DFT results

With r²SCAN+rVV10, we obtain for Ag1 Cd1 Cl6 Tl1 in P3̄1c a calculated least direct gap of 1.19 eV and a calculated band gap with spin-orbit coupling of 1.18 eV.

Calculations on Bi3 Ca1 O13 P3 in P2₁/m with r2SCAN yield an energy above hull of 95 meV/atom, a cohesive energy of 4.97 eV/atom, a density of 5.54 g/cm³ and a formation energy with spin-orbit coupling of -2.090 eV/atom.

With r2SCAN, we obtain for Ir1 Si64 in R3̄m a volume of 20.0 Å³ per atom.

Calculations on Ca6 Ge1 Zn5 in Cmmm with r2SCAN yield a unscreened plasma energy of free electrons of 4.20 eV, a least unscreened plasma energy over polarisations of 3.73 eV, a lowest plasmon of 11.94 eV, a plasmonic quality −ε1/ε2 at 633 nm of 0.68, a sunlight absorbed by an opaque piece of 33 % and a daylight through a 10 nm film of 39 %.

Calculations on FePO₄ (iron phosphate) in C222₁ with HSE06 yield a calculated band gap of 4.29 eV.

Calculations on GeTe (germanium telluride) in P3m1 with r²SCAN+rVV10 yield a permittivity at 633 nm (ε1) of 15 and a permittivity at 633 nm (ε2) of 5.8.

With r²SCAN+rVV10, we obtain for FrZnCmSe₃ in Cmcm a band centre from the valence band top (filled shells, Se 4p) of -1.72 eV.

With r²SCAN+rVV10, we obtain for Cs1 Na1 Se1 in P4/nmm a bulk modulus of 22 GPa.

Calculations on C₇H₁₉IN₂ in P2₁ with r²SCAN+rVV10 yield a mean Bader basin volume (C) of 8.2 Å³, a mean Bader basin volume (H) of 6.2 Å³, a mean Bader basin volume (N) of 13.9 Å³ and a mean Bader basin volume (I) of 57.0 Å³.

With r2SCAN, we obtain for In4 O9 Ra3 in R3̄m a mean electron effective mass of 0.22 electron masses.

With r2SCAN, we obtain for Al5 Ga1 Mn4 in C2/m a resistivity times mean free path along worst axis of 30.2 ×10⁻¹⁶ Ω m² and a spin polarisation of current of 46 %.

With r2SCAN, we obtain for Fe2 Pt1 Sc8 in C2/m a volume of 20.7 Å³ per atom.

With r²SCAN+rVV10, we obtain for C₁₃H₁₆N₂O₉ in P2₁ an electron density of states mass of 19 m_e, an effective density of conduction states at 300 K of 2.2e+21 per cm³, a distance to the next conduction band of 0.00 eV, a hole mass of 49 m_e, a hole density of states mass of 17 m_e and an effective density of valence states at 300 K of 1.8e+21 per cm³.

Calculations on Ca3TcO6 in R-3 with r2SCAN yield a nearest neighbours (Tc–O) of 1.92 Å and a nearest neighbours (Ca–O) of 2.30 Å.

Calculations on MgAlCrO4 in Imma with r²SCAN+U yield a mean electron effective mass of 1.60 electron masses.

Calculations on Hf1 Si2 Ti2 in P4/mbm with r2SCAN yield a states at the Fermi level of 0.73 per eV per atom.

Calculations on Ac2 Ag1 F8 Rb1 in Pmmm with r2SCAN yield a distance to the next valence band of 0.00 eV.

With r2SCAN, we obtain for Mg5 Ni2 Sr1 in Immm a volume of 21.7 Å³ per atom.

Calculations on O12 Sc1 Sr4 V3 in I4/mmm with HSE06 yield a sizes of the largest moments within atomic spheres (V) of 0.74 μB.

Calculations on Al4 Ca1 Zn3 in P4/mmm with r2SCAN yield an electrons per atom (filled shells, Zn 3d) of 9.9, a band centre from the Fermi level (filled shells, Zn 3d) of -7.86 eV, an electrons per atom (filled shells, Al 3p) of 2.6 and a band centre from the Fermi level (filled shells, Al 3p) of -3.44 eV.

Calculations on Ag3 Cl8 Mn2 in C2/m with r²SCAN+U+rVV10 yield a formation energy of -1.03 eV per atom.

Calculations on Ag3 Mg6 Pt1 in P2₁/m with r2SCAN yield a plasma frequency of 6.10 eV, a rms Fermi velocity of 9.51 ×10⁵ m/s, a resistivity times mean free path of 13.3 ×10⁻¹⁶ Ω m², a lowest plasma frequency of 5.55 eV, a highest plasma frequency of 6.66 eV and a resistivity times mean free path along best axis of 11.3 ×10⁻¹⁶ Ω m².

Calculations on Co1 Ti1 Zr1 in P2₁/m with r2SCAN yield a quadrupole coupling size (Ti) of 12.8 MHz, a highest NQR line (Ti) of 2.74 MHz, a field gradient Vzz (Co) of -3.35 ×10²¹ V/m², a field gradient's asymmetry (Co) of 0.56, a quadrupole coupling size (Co) of 34.1 MHz and a highest NQR line (Co) of 7.06 MHz.

With r²SCAN+rVV10, we obtain for C₄H₁₂N₂O₈P₂Zn₂ in P1̄ a mean Bader charge (N) of -1.14 e, a mean Bader charge (H) of 0.23 e, a mean Bader charge (Zn) of 1.39 e, a mean Bader charge (C) of 0.28 e, a mean Bader charge (P) of 3.87 e and a mean Bader charge (O) of -1.52 e.

With r²SCAN shifted to the HSE06 gap, we obtain for AgBiOF2 in Cmcm a refractive index at long wavelengths of 2.02, an electronic permittivity of 4.09, a refractive index at 589 nm of 2.09, a birefringence at long wavelengths of 0.145, a birefringence at 589 nm of 0.174 and an onset of direct absorption at 1 per μm of 3.23 eV.

With r2SCAN, we obtain for Ru1 Sc1 Zr1 in Cmcm a formation energy of -0.46 eV per atom.

With r2SCAN, we obtain for Rh1 Y2 Zn1 in P4/mmm a reflectance (450 nm) of 44 %, a reflectance (550 nm) of 41 %, a reflectance (633 nm) of 49 % and a reflectance (650 nm) of 51 %.

With r²SCAN shifted to the HSE06 gap+SOC, we obtain for Ag1 Bi1 S4 Sr2 in P2/m a calculated onset above band gap of 0.29 eV, an onset of direct absorption at 10 per μm of 2.64 eV, a direct absorption at 589 nm of 4.3 per μm and an efficiency of an ideal solar cell 0.5 μm thick by direct absorption of 24.6 %.

With r2SCAN, we obtain for Ca4 Cu2 Mg3 in C2/m a calculated band gap of 0.00 eV.

Calculations on Cr2 La2 N1 Si2 in C2/m with r2SCAN yield an electrons per atom (filled shells, Si 3p) of 3.0, a band centre from the Fermi level (filled shells, Si 3p) of -2.50 eV, an electrons per atom (filled shells, N 2p) of 4.0 and a band centre from the Fermi level (filled shells, N 2p) of -3.72 eV.

Calculations on La4 Si7 in C2/m with r2SCAN yield a calculated band gap of 0.00 eV.

Calculations on Na3 Pu3 S8 Sn1 in R3̄m with r2SCAN yield a net magnetic moment of 1.00 μB per atom.